- an isolated pair of neutral O and Fe atoms, lowest electronic state found: scalar-relativistic r²SCAN HOMO level at 0.125 Å separation -6.18 eV, HOMO level at 0.15 Å separation -6.27 eV, HOMO level at 0.2 Å separation -5.30 eV, HOMO level at 0.25 Å separation -5.22 eV, HOMO level at 0.3 Å separation -5.48 eV, HOMO level at 0.35 Å separation -5.76 eV
- neutral In atom interacting with a neutral Pt atom in vacuum, lowest electronic state found: scalar-relativistic r²SCAN HOMO level at 0.4 Å separation -5.26 eV, HOMO level at 0.45 Å separation -5.79 eV, HOMO level at 0.5 Å separation -6.17 eV, HOMO level at 0.6 Å separation -2.70 eV, HOMO level at 0.7 Å separation -2.57 eV, HOMO level at 0.8 Å separation -3.48 eV
- neutral Mg atom interacting with a neutral Si atom in vacuum, lowest electronic state found: scalar-relativistic r²SCAN HOMO level at 2.4 Å separation -4.68 eV
- neutral Fe atom interacting with a neutral Te atom in vacuum, lowest electronic state found: scalar-relativistic r²SCAN HOMO level at 1.3 Å separation -5.38 eV, HOMO level at 1.4 Å separation -5.01 eV, HOMO level at 1.5 Å separation -4.83 eV, HOMO level at 1.6 Å separation -5.31 eV, HOMO level at 1.8 Å separation -5.16 eV, HOMO level at 2 Å separation -5.04 eV
- an isolated pair of neutral Zn and Sr atoms, lowest electronic state found: scalar-relativistic r²SCAN HOMO level at 0.25 Å separation -3.63 eV, HOMO level at 0.3 Å separation -3.91 eV, HOMO level at 0.35 Å separation -4.69 eV, HOMO level at 0.4 Å separation -6.15 eV, HOMO level at 0.45 Å separation -4.17 eV, HOMO level at 0.5 Å separation -3.15 eV
- neutral Tc atom interacting with a neutral Ag atom in vacuum, lowest electronic state found: scalar-relativistic r²SCAN HOMO level at 0.35 Å separation -4.14 eV, HOMO level at 0.4 Å separation -4.82 eV, HOMO level at 0.45 Å separation -4.22 eV, HOMO level at 0.5 Å separation -4.35 eV, HOMO level at 0.6 Å separation -4.61 eV, HOMO level at 0.7 Å separation -3.72 eV
- an isolated pair of neutral C and P atoms, lowest electronic state found: scalar-relativistic r²SCAN HOMO level at 1.3 Å separation -8.10 eV, HOMO level at 1.4 Å separation -7.84 eV
- neutral Hf atom interacting with a neutral W atom in vacuum, lowest electronic state found: scalar-relativistic r²SCAN HOMO level at 0.4 Å separation -3.48 eV, HOMO level at 0.45 Å separation -3.20 eV, HOMO level at 0.5 Å separation -2.14 eV, HOMO level at 0.6 Å separation -4.77 eV, HOMO level at 0.7 Å separation -5.05 eV, HOMO level at 0.8 Å separation -6.00 eV
- an isolated pair of neutral Ag and Cd atoms, lowest electronic state found: scalar-relativistic r²SCAN HOMO level at 0.35 Å separation -4.55 eV, HOMO level at 0.4 Å separation -4.11 eV, HOMO level at 0.45 Å separation -4.51 eV, HOMO level at 0.5 Å separation -5.11 eV, HOMO level at 0.6 Å separation -4.27 eV, HOMO level at 0.7 Å separation -2.49 eV
- neutral Be atom interacting with a neutral Sc atom in vacuum, lowest electronic state found: scalar-relativistic r²SCAN HOMO level at 0.7 Å separation -4.43 eV, HOMO level at 0.8 Å separation -4.08 eV, HOMO level at 0.9 Å separation -3.99 eV, HOMO level at 1 Å separation -4.02 eV, HOMO level at 1.1 Å separation -4.08 eV, HOMO level at 1.2 Å separation -4.13 eV
- neutral K atom interacting with a neutral Zr atom in vacuum, lowest electronic state found: scalar-relativistic r²SCAN HOMO level at 1.2 Å separation -3.75 eV, HOMO level at 1.3 Å separation -3.46 eV, HOMO level at 1.4 Å separation -3.37 eV, HOMO level at 1.5 Å separation -3.30 eV, HOMO level at 1.6 Å separation -3.25 eV, HOMO level at 1.8 Å separation -3.03 eV
- neutral Se atom interacting with a neutral Sn atom in vacuum, lowest electronic state found: scalar-relativistic r²SCAN HOMO level at 0.3 Å separation -2.68 eV, HOMO level at 0.35 Å separation -3.51 eV, HOMO level at 0.4 Å separation -2.12 eV, HOMO level at 0.45 Å separation -2.24 eV, HOMO level at 0.5 Å separation -3.60 eV, HOMO level at 0.6 Å separation -2.91 eV
- neutral N atom interacting with a neutral Ga atom in vacuum, lowest electronic state found: scalar-relativistic r²SCAN HOMO level at 0.4 Å separation -8.51 eV, HOMO level at 0.45 Å separation -8.38 eV, HOMO level at 0.5 Å separation -8.42 eV, HOMO level at 0.6 Å separation -8.22 eV, HOMO level at 0.7 Å separation -7.81 eV, HOMO level at 0.8 Å separation -7.69 eV
- an isolated pair of neutral Fe and Ba atoms, lowest electronic state found: scalar-relativistic r²SCAN HOMO level at 0.3 Å separation -3.51 eV, HOMO level at 0.35 Å separation -5.53 eV, HOMO level at 0.4 Å separation -7.15 eV, HOMO level at 0.45 Å separation -2.94 eV, HOMO level at 0.5 Å separation -2.83 eV, HOMO level at 0.6 Å separation -2.46 eV
- neutral Na atom interacting with a neutral Xe atom in vacuum, lowest electronic state found: scalar-relativistic r²SCAN HOMO level at 2 Å separation -2.55 eV, HOMO level at 2.2 Å separation -2.55 eV, HOMO level at 2.4 Å separation -2.57 eV, HOMO level at 2.6 Å separation -2.61 eV, HOMO level at 2.8 Å separation -2.67 eV, HOMO level at 3 Å separation -2.74 eV
- neutral F atom interacting with a neutral Tc atom in vacuum, lowest electronic state found: scalar-relativistic r²SCAN HOMO level at 0.5 Å separation -3.88 eV, HOMO level at 0.6 Å separation -3.91 eV, HOMO level at 0.7 Å separation -4.00 eV, HOMO level at 0.8 Å separation -3.95 eV, HOMO level at 0.9 Å separation -3.97 eV, HOMO level at 1 Å separation -4.08 eV
- neutral Cl atom interacting with a neutral As atom in vacuum, lowest electronic state found: scalar-relativistic r²SCAN HOMO level at 1.8 Å separation -5.10 eV, HOMO level at 2 Å separation -5.59 eV
- an isolated pair of neutral V and Au atoms, lowest electronic state found: scalar-relativistic r²SCAN HOMO level at 0.7 Å separation -4.16 eV, HOMO level at 0.8 Å separation -3.82 eV, HOMO level at 0.9 Å separation -3.70 eV, HOMO level at 1 Å separation -4.05 eV, HOMO level at 1.1 Å separation -4.11 eV, HOMO level at 1.2 Å separation -3.98 eV
- neutral Ga atom interacting with a neutral Os atom in vacuum, lowest electronic state found: scalar-relativistic r²SCAN HOMO level at 0.35 Å separation -1.99 eV, HOMO level at 0.4 Å separation -1.88 eV, HOMO level at 0.45 Å separation -2.03 eV, HOMO level at 0.5 Å separation -3.14 eV, HOMO level at 0.6 Å separation -5.26 eV, HOMO level at 0.7 Å separation -5.05 eV
- an isolated pair of neutral Ag and Bi atoms, lowest electronic state found: scalar-relativistic r²SCAN HOMO level at 0.4 Å separation -3.51 eV, HOMO level at 0.45 Å separation -4.71 eV, HOMO level at 0.5 Å separation -5.20 eV, HOMO level at 0.6 Å separation -2.61 eV, HOMO level at 0.7 Å separation -3.95 eV, HOMO level at 0.8 Å separation -5.27 eV
- neutral He atom interacting with a neutral Zn atom in vacuum, lowest electronic state found: scalar-relativistic r²SCAN HOMO level at 0.6 Å separation -3.86 eV, HOMO level at 0.7 Å separation -3.88 eV, HOMO level at 0.8 Å separation -3.96 eV, HOMO level at 0.9 Å separation -4.09 eV, HOMO level at 1 Å separation -4.24 eV, HOMO level at 1.1 Å separation -4.39 eV
- neutral Ni atom interacting with a neutral In atom in vacuum, lowest electronic state found: scalar-relativistic r²SCAN HOMO level at 2.2 Å separation -4.47 eV
- neutral Be atom interacting with a neutral Sr atom in vacuum, lowest electronic state found: scalar-relativistic r²SCAN HOMO level at 1.4 Å separation -3.58 eV, HOMO level at 1.5 Å separation -3.59 eV, HOMO level at 1.6 Å separation -3.60 eV, HOMO level at 1.8 Å separation -3.62 eV, HOMO level at 2 Å separation -3.25 eV, HOMO level at 2.2 Å separation -2.81 eV
- neutral Mg atom interacting with a neutral Pd atom in vacuum, lowest electronic state found: scalar-relativistic r²SCAN HOMO level at 1.1 Å separation -3.59 eV, HOMO level at 1.2 Å separation -4.03 eV, HOMO level at 1.3 Å separation -4.25 eV, HOMO level at 1.4 Å separation -4.67 eV, HOMO level at 1.5 Å separation -5.00 eV, HOMO level at 1.6 Å separation -5.20 eV
- neutral K atom interacting with a neutral Hg atom in vacuum, lowest electronic state found: scalar-relativistic r²SCAN HOMO level at 0.3 Å separation -4.67 eV, HOMO level at 0.35 Å separation -3.21 eV, HOMO level at 0.4 Å separation -3.96 eV, HOMO level at 0.45 Å separation -1.88 eV, HOMO level at 0.5 Å separation -2.26 eV, HOMO level at 0.6 Å separation -3.61 eV
- neutral Al atom interacting with a neutral Os atom in vacuum, lowest electronic state found: scalar-relativistic r²SCAN HOMO level at 0.25 Å separation -4.73 eV, HOMO level at 0.3 Å separation -3.24 eV, HOMO level at 0.35 Å separation -3.13 eV, HOMO level at 0.4 Å separation -3.24 eV, HOMO level at 0.45 Å separation -5.31 eV, HOMO level at 0.5 Å separation -5.14 eV
- an isolated pair of neutral Ge and Hf atoms, lowest electronic state found: scalar-relativistic r²SCAN HOMO level at 0.8 Å separation -4.77 eV, HOMO level at 0.9 Å separation -4.31 eV, HOMO level at 1 Å separation -3.68 eV, HOMO level at 1.1 Å separation -4.32 eV, HOMO level at 1.2 Å separation -4.37 eV, HOMO level at 1.3 Å separation -4.20 eV
- an isolated pair of neutral Mg and Ru atoms, lowest electronic state found: scalar-relativistic r²SCAN HOMO level at 0.5 Å separation -5.39 eV, HOMO level at 0.6 Å separation -4.84 eV, HOMO level at 0.7 Å separation -5.36 eV, HOMO level at 0.8 Å separation -4.12 eV, HOMO level at 0.9 Å separation -3.56 eV, HOMO level at 1 Å separation -4.41 eV
- neutral Ar atom interacting with a neutral Ti atom in vacuum, lowest electronic state found: scalar-relativistic r²SCAN HOMO level at 0.2 Å separation -5.59 eV, HOMO level at 0.25 Å separation -4.55 eV, HOMO level at 0.3 Å separation -4.18 eV, HOMO level at 0.35 Å separation -4.08 eV, HOMO level at 0.4 Å separation -3.51 eV, HOMO level at 0.45 Å separation -4.37 eV
- an isolated pair of neutral O and Cd atoms, lowest electronic state found: scalar-relativistic r²SCAN HOMO level at 0.2 Å separation -6.70 eV, HOMO level at 0.25 Å separation -5.96 eV, HOMO level at 0.3 Å separation -5.69 eV, HOMO level at 0.35 Å separation -5.91 eV, HOMO level at 0.4 Å separation -6.59 eV, HOMO level at 0.45 Å separation -6.81 eV
- neutral Ga atom interacting with a neutral Nb atom in vacuum, lowest electronic state found: scalar-relativistic r²SCAN HOMO level at 0.3 Å separation -3.02 eV, HOMO level at 0.35 Å separation -2.57 eV, HOMO level at 0.4 Å separation -3.53 eV, HOMO level at 0.45 Å separation -4.22 eV, HOMO level at 0.5 Å separation -4.51 eV, HOMO level at 0.6 Å separation -3.76 eV
- neutral O atom interacting with a neutral Ge atom in vacuum, lowest electronic state found: scalar-relativistic r²SCAN HOMO level at 1 Å separation -5.15 eV, HOMO level at 1.1 Å separation -6.11 eV, HOMO level at 1.2 Å separation -6.72 eV, HOMO level at 1.3 Å separation -7.10 eV, HOMO level at 1.4 Å separation -7.34 eV